PET-OMat-S (machine-learned potential) predicts that a free-standing 2D crystal of CdTeMoO6 (-1.5% in-plane uniaxial strain perpendicular to the shortest lattice vector) has a ΔE vs. the undeformed cell of -0.406 meV atom⁻¹ and a 2D uniaxial stress σ (positive in tension) of -0.064 N/m.
GGA-PBE gives PbSnSTe [R3m] ((11-20)-plane biaxial strain: +2.4%, cell clamped out of plane) a ΔE vs. the undeformed cell of 6.605 meV atom⁻¹ and a direction-averaged in-plane stress σ_ip (positive for tension) of 1.498 GPa.
GGA-PBEsol gives PbSn4Se5 [I4/mmm] (under uniaxial strain of +2.25% in the [100] direction) a ΔE vs. the undeformed cell of 2.115 meV atom⁻¹ and a σ (uniaxial, tension positive) of 1.090 GPa.
TPSS gives Cd3SeTe2 [P3m1] (under uniaxial strain of +1% in the [1-100] direction) (remark: doubtful: it includes the strain energy of another functional's geometry) a ΔE vs. the undeformed cell of 0.498 meV atom⁻¹.
MACE-MPA-0 (machine-learned potential) predicts that YAgTe2 [P-421m] (-2% uniaxial strain along [110]) has a ΔE vs. the undeformed cell of 2.363 meV atom⁻¹ and a σ (uniaxial, tension positive) of -1.282 GPa.
DFT-LDA predicts that 4H-silicon carbide ((0001)-plane biaxial strain: -4.5%, cell clamped out of plane) has a ΔE vs. the undeformed cell of 90.74 meV atom⁻¹ and a direction-averaged in-plane stress σ_ip (positive for tension) of -34.57 GPa.
PET-MAD-S 1.6 (machine-learned potential) predicts that Zr2Ir [I4/mcm] ((001) biaxial strain, ε = +0.5%) has a ΔE vs. the undeformed cell of 0.955 meV atom⁻¹ and a direction-averaged in-plane stress σ_ip (positive for tension) of 1.476 GPa.
GFN1-xTB (tight binding) gives ordered Ge0.375Si0.625 [Amm2] ((001) biaxial strain, ε = +1.5%) a ΔE vs. the undeformed cell of 3.716 meV atom⁻¹ and a direction-averaged in-plane stress σ_ip (positive for tension) of 1.704 GPa.
PET-OMAD-S+D3(BJ) (machine-learned potential) predicts that CuInW2O8 [P2] (under uniaxial strain of +1% in the [001] direction) has a ΔE vs. the undeformed cell of 0.622 meV atom⁻¹ and a σ (uniaxial, tension positive) of 1.742 GPa.
MEAM (force field) predicts that MnFe2Co [P2/m] ((001) biaxial strain, ε = +2%) has a ΔE vs. the undeformed cell of 8.515 meV atom⁻¹ and a direction-averaged in-plane stress σ_ip (positive for tension) of 5.686 GPa.
PET-OMat-S+D3(BJ) (machine-learned potential) gives In3P2As [Cm] ((001) biaxial strain, ε = -2%) a ΔE vs. the undeformed cell of 7.678 meV atom⁻¹ and a direction-averaged in-plane stress σ_ip (positive for tension) of -2.368 GPa.
GGA-PBEsol gives ordered Ge0.5Si0.5O2 [Cmmm] (under uniaxial strain of +1% in the [010] direction) a ΔE vs. the undeformed cell of 1.125 meV atom⁻¹ and a σ (uniaxial, tension positive) of 4.666 GPa.
DFT-LDA predicts that Na3ClI2 [P-3m1] ((0001) biaxial strain, ε = +1.5%) has a ΔE vs. the undeformed cell of 1.326 meV atom⁻¹ and a direction-averaged in-plane stress σ_ip (positive for tension) of 0.508 GPa.
GFN1-xTB (tight binding) predicts that gallium oxide [R-3] (under uniaxial strain of +1.2% in the [0001] direction) has a ΔE vs. the undeformed cell of 0.699 meV atom⁻¹ and a σ (uniaxial, tension positive) of 1.736 GPa.
EAM (force field) predicts that ordered W0.5Mo0.5Al5 [P312] (uniaxial [1-100] strain of +1.5%, laterally clamped) has a ΔE vs. the undeformed cell of 1.173 meV atom⁻¹ and a σ (uniaxial, tension positive) of 1.334 GPa.
PET-OMAD-S (machine-learned potential) gives RhCo3Ni4Al8 [P4/mmm] (uniaxial [001] strain of +2.4%, laterally clamped) a ΔE vs. the undeformed cell of 3.688 meV atom⁻¹ and a σ (uniaxial, tension positive) of 4.118 GPa.
rigid-ion Morse (force field) predicts that BaCaTi2O6 [P4/mmm] ((001) biaxial strain, ε = -0.75%) has a ΔE vs. the undeformed cell of 1.115 meV atom⁻¹ and a direction-averaged in-plane stress σ_ip (positive for tension) of -1.992 GPa.
EAM (force field) predicts that Co2PdNi2 [R-3m] ((0001) biaxial strain, ε = +2%) has a ΔE vs. the undeformed cell of 8.457 meV atom⁻¹ and a direction-averaged in-plane stress σ_ip (positive for tension) of 5.384 GPa.
GGA-PBE predicts that Cu3TeS3Cl [R3m] ((0001) biaxial strain, ε = +1.6%) has a ΔE vs. the undeformed cell of 2.919 meV atom⁻¹ and a direction-averaged in-plane stress σ_ip (positive for tension) of 1.517 GPa.
GGA-PBE predicts that InGaO3 [R-3] ((0001) biaxial strain, ε = -1%) has a ΔE vs. the undeformed cell of 2.618 meV atom⁻¹ and a direction-averaged in-plane stress σ_ip (positive for tension) of -3.635 GPa.
PW91 gives ordered Hg0.5Zn0.5S [P3m1] (uniaxial [0001] strain of +1.6%, laterally clamped) a ΔE vs. the undeformed cell of 2.079 meV atom⁻¹ and a σ (uniaxial, tension positive) of 1.796 GPa.
GGA-PBE predicts that IrAgCuAl9 [P4mm] ((001) biaxial strain, ε = +0.75%) (remark: doubtful) has a ΔE vs. the undeformed cell of 0.792 meV atom⁻¹.
GGA-PBEsol gives half-Heusler ScAuSn (under uniaxial strain of +3% in the [001] direction) a ΔE vs. the undeformed cell of 5.645 meV atom⁻¹ and a σ (uniaxial, tension positive) of 2.688 GPa.
SevenNet-l3i5 (machine-learned potential) predicts that ScGa2AlO6 [R3] (+3% shear strain between [0001] and [11-20]) has a ΔE vs. the undeformed cell of 2.174 meV atom⁻¹ and a shear stress component of 2.266 GPa.
vdW-DF-cx gives Pb4Sb2S5Te2 [R-3m] (under uniaxial strain of -2.4% in the [1-100] direction) a ΔE vs. the undeformed cell of 3.156 meV atom⁻¹ and a σ (uniaxial, tension positive) of -1.491 GPa.
GGA-PBEsol gives ZrTiO4 [Pmn21] (-1.6% biaxial strain in the (010) plane) a ΔE vs. the undeformed cell of 4.449 meV atom⁻¹ and a direction-averaged in-plane stress σ_ip (positive for tension) of -2.182 GPa.
r²SCAN gives Al4P2AsSb [Pmm2] (-2% uniaxial strain along [010]) a ΔE vs. the undeformed cell of 3.600 meV atom⁻¹ and a σ (uniaxial, tension positive) of -2.489 GPa.
r²SCAN predicts that ordered In0.875Al0.125N [Pm] ((001) biaxial strain, ε = +0.5%) has a ΔE vs. the undeformed cell of 0.509 meV atom⁻¹ and a direction-averaged in-plane stress σ_ip (positive for tension) of 1.328 GPa.
PET-OMat-S (machine-learned potential) predicts that In2ScGaO6 [R3] (uniaxial [11-20] strain of -2.4%, laterally clamped) has a ΔE vs. the undeformed cell of 6.377 meV atom⁻¹ and a σ (uniaxial, tension positive) of -7.124 GPa.
MACE-MPA-0 (machine-learned potential) predicts that K3Re2OBr10 [I4/mmm] (under uniaxial strain of -2% in the [001] direction) has a ΔE vs. the undeformed cell of 0.470 meV atom⁻¹ and a σ (uniaxial, tension positive) of -0.209 GPa.
MACE-MPA-0 (machine-learned potential) predicts that Mn2Fe3Pt4Ni3 [Amm2] (under uniaxial strain of +1.5% in the [001] direction) has a ΔE vs. the undeformed cell of 2.101 meV atom⁻¹ and a σ (uniaxial, tension positive) of 3.239 GPa.
DFT-LDA predicts that ordered GaP0.5As0.5 [Pmn21] ((001) biaxial strain, ε = +2%) has a ΔE vs. the undeformed cell of 6.670 meV atom⁻¹ and a direction-averaged in-plane stress σ_ip (positive for tension) of 2.521 GPa.